Zr2Ni15Zn2 [R-3m] by r2SCAN => site moments (Zr) -0.09 μB